Computed values

At the a fit to the RPA's screening (on r2SCAN's bands) level, barium zinc oxysulfide (space group No. 63) shows an inverse range of the dielectric screening of 1.32 Å⁻¹.

According to a fit to the RPA's screening (on r2SCAN's bands), SrCa2O3 (space group P-3m1) has an inverse range of the dielectric screening of 1.42 Å⁻¹.

At the a fit to the RPA's screening (on r2SCAN's bands) level, AgAsS (space group No. 62) shows an inverse range of the dielectric screening of 1.21 Å⁻¹.

According to a fit to the RPA's screening (on r2SCAN's bands), AsBiSe3 (space group No. 62) has an inverse range of the dielectric screening of 1.18 Å⁻¹.

According to a fit to the RPA's screening (on r2SCAN's bands), Mo2SeS3 (space group P3m1) has an inverse range of the dielectric screening of 1.37 Å⁻¹.

At the a fit to the RPA's screening (on r2SCAN's bands) level, Ba2Hf3O8 (space group No. 12) shows an inverse range of the dielectric screening of 1.37 Å⁻¹.

According to a fit to the RPA's screening (on r2SCAN's bands), CuGaMg2Se4 (space group No. 31) has an inverse range of the dielectric screening of 1.18 Å⁻¹.

According to a fit to the RPA's screening (on r2SCAN's bands), Ca2K2O7Si2 (space group No. 162) has an inverse range of the dielectric screening of 1.43 Å⁻¹.

According to a fit to the RPA's screening (on r2SCAN's bands), F2N5PS3 (space group No. 160) has an inverse range of the dielectric screening of 1.30 Å⁻¹.

At the a fit to the RPA's screening (on r2SCAN's bands) level, carbon dioxide (space group No. 136) shows an inverse range of the dielectric screening of 1.40 Å⁻¹.

At the a fit to the RPA's screening (on r2SCAN's bands) level, GaSbTeZn (space group No. 160) shows an inverse range of the dielectric screening of 1.16 Å⁻¹.

According to a fit to the RPA's screening (on r2SCAN's bands), BaGa2SiSe6 (space group P1) has an inverse range of the dielectric screening of 1.20 Å⁻¹.

At the a fit to the RPA's screening (on r2SCAN's bands) level, As4CdIn4Se (space group No. 160) shows an inverse range of the dielectric screening of 1.14 Å⁻¹.

At the a fit to the RPA's screening (on r2SCAN's bands) level, KSbSe2 (space group No. 2) shows an inverse range of the dielectric screening of 1.16 Å⁻¹.

At the a fit to the RPA's screening (on r2SCAN's bands) level, HgAlSbTe (space group R3m) shows an inverse range of the dielectric screening of 1.13 Å⁻¹.

According to a fit to the RPA's screening (on r2SCAN's bands), AgAlCd2Te4 (space group No. 121) has an inverse range of the dielectric screening of 1.14 Å⁻¹.